First-principles data

Compound & Symmetry & Functional & Remark & Heat of formation [eV per atom] \\
\hline
rhombohedral Ru$_2$MnMg & R$\bar{3}$m & PET-OMat-S (machine-learned potential) & - & 0.11 \\
RbCaSbCl6 & P312 & PET-OMat-S (machine-learned potential) & - & -1.84 \\
Ti5Co & Cmmm & PET-OMat-S (machine-learned potential) & - & -0.12 \\
SrNiYTaO6 & F-43m & GGA-PBEsol & - & -2.54 \\
rhombohedral Pd$_3$CoIr$_4$Sr$_8$ & R3m & HSE & doubtful: it includes the strain energy of another functional's geometry & -0.30 \\
orthorhombic Cu$_2$W$_2$NbTa$_3$ & Pmm2 & r2SCAN+rVV10 & - & 0.05 \\
orthorhombic Co$_2$TaSc$_2$ & Cmmm & RPA@r2SCAN & - & -0.08 \\
orthorhombic Hg$_3$Ni$_6$V$_2$Ta & Cmmm & HSE & - & -0.01 \\
monoclinic SnCaAg$_2$O$_4$ & P2/m & r2SCAN+D3(BJ) & doubtful: it includes the strain energy of another functional's geometry & -1.57 \\
orthorhombic ZnLiCa$_2$Ba$_2$ & Amm2 & vdW-DF2 & doubtful: it includes the strain energy of another functional's geometry & -0.05 \\
tetragonal PtReHf$_2$ & P4/mmm & r²SCAN & - & -0.83 \\
Sc3Ti3FeBiSb & P-62m & SevenNet-0 (machine-learned potential) & - & -0.55 \\
monoclinic MgSn$_2$PbS$_4$ & P2/m & PET-OMAD-S (machine-learned potential) & - & -0.69 \\
orthorhombic CuFeGe & Cmcm & HSE & - & 0.04 \\
triclinic Pd$_4$Ni$_4$PtFeTi$_2$ & P1 & r²SCAN & doubtful: it includes the strain energy of another functional's geometry & -0.41 \\
monoclinic Be$_2$Pb$_3$S$_5$ & C2/m & N12 & doubtful: it includes the strain energy of another functional's geometry & -0.34 \\
trigonal CuRuF$_6$ & P$\bar{3}$1c & r²SCAN & - & -1.92 \\
rhombohedral Hg$_2$Pb$_3$SSe$_4$ & R3m & PET-OMat-S (machine-learned potential) & - & -0.33 \\
Pd3Mg7 & Im-3m & GGA-PBEsol & - & -0.40 \\
cubic RuZrSr$_2$O$_6$ & Fm$\bar{3}$m & r2SCAN+rVV10 & - & -2.92 \\
monoclinic Ru$_6$AgPt & P2/m & GGA-PBEsol & - & 0.18 \\
tetragonal Ru$_3$Fe & I4/mmm & GGA-PBEsol & not the ground state & 0.14 \\
orthorhombic Zn$_3$CdSe$_3$Te & Ima2 & GAM & - & -0.46 \\
monoclinic Al$_2$Ga$_2$AsSb$_3$ & C2 & TM & doubtful: the cell isn't fully relaxed & -0.12 \\